Simulation summary

- amorphous InGaZnO4 of low density (4.75 g/cm³), In atom (bonded to 4 O; 2.66 Å from the defect) at an O vacancy holding two H (charge +2; as one H on metal and a hydroxyl; the missing O was bonded to 1 In and 3 Zn; nearest metals Zn at 1.9 Å, In at 1.9 Å, Zn at 2.0 Å, Zn at 3.1 Å and Zn at 3.2 Å): HSE06 on r2SCAN geometries (remark: such values missed their lab check, which had only other elements; a learned potential made the glass) C_Q (e²qQ/h) of ¹¹⁵In -249 MHz